First-principles data

Task: estimate the RPBE result for Sn2Ge4SeSTe4 in Pm (remark: doubtful: it includes the strain energy of another functional's geometry).
Answer: energy of mixing from SnGe2SeTe2 and SnGe2STe2 in the P3m1 structure 0.307 meV/atom

Task: estimate the PBE result for the neutral potassium vacancy (V_K) in orthorhombic KNa₂AuO₂ in Pnnm (24-atom cell).
Answer: mean outward shift of the defect site's first shell of neighbours 0.141 Å and largest shift of a host atom 0.155 Å

Q: What does PBE+rVV10L give for a 2D sheet of trigonal Pt₃Se₄Te₂ in P3m1 (1 layer) (remark: doubtful)?
A: The density of states within about 0.2 eV of the Fermi level is 0.242 states/eV per atom.

Q: What does PBE give for the (110) facet of zinc blende Si₀.₅Ge₀.₅ (13.9 Å film, hydrogen-capped)?
A: The electron affinity is 3.5 eV.

Task: estimate the PBEsol result for trigonal Mg₃SiGe₂N₃P₃ in P31m.
Answer: computed band gap 1.4 eV

Q: What does PBE give for the (110) facet of tetragonal Nb₂Cr₂CN in P4mm (8.6 Å film) (remark: doubtful: it includes the strain energy of another functional's geometry)?
A: The surface energy is 2.0 J/m2.

Task: estimate the HSE06 result for the (11-20) surface of SrAlSnH in P3m1 (4.5 Å film).
Answer: computed band gap 0.8 eV

Task: estimate the PET-OMat-S (machine-learned potential) result for the (100) facet of monoclinic lithium nickel oxide in C2/m (4.7 Å film).
Answer: surface energy 1.1 J/m2

Task: estimate the PBE result for germanium on the aluminum site (Ge_Al) (site 2 of 2) in D022 niobium trialuminide (1 in 27) (remark: doubtful: it includes the strain energy of another functional's geometry).
Answer: substitution energy 0.6 eV

In experiments on bulk ZnS0.5Te0.5 (alloy), the band gap is 2.36 eV.
Q: What does HSE06@PBE give for the (112̄0) facet of rhombohedral ordered ZnS₀.₅Te₀.₅ in R3m (8.2 Å film)?
A: The computed band gap is 2.6 eV.

Task: estimate the PBE result for Sb substituting for Bi (site 1 of 3) in PtBi2 in P31m (1 in 18).
Answer: lattice constant a 6.691 Å, lattice constant c 6.250 Å, mean distance from the doped site to its 3 nearest neighbours 2.664 Å and change in volume per atom -0.605 %

Q: What does LDA give for the (100) facet of orthorhombic TaTiRu₂ in Pmma (4.4 Å film)?
A: The work function is 4.6 eV.

Task: estimate the LDA result for the neutral nitrogen vacancy (V_N) (site 1 of 2) in trigonal TiMoN in P31m (27-atom cell).
Answer: density of states within about 0.4 eV of the Fermi level 0.576 states/eV per atom

Q: What does PET-OMAD-S (machine-learned potential) give for the (010) surface of Mg5Cd in C2/m (14.3 Å film)?
A: The surface energy is 0.8 J/m2.

Task: estimate the r2SCAN result for the (101) facet of tetragonal MoCo in P4/mmm (4.3 Å film).
Answer: work function 4.9 eV

Task: estimate the PBE result for the (11-20) surface of InGaAs2 in P3m1 (6.3 Å film).
Answer: ionization potential 5.2 eV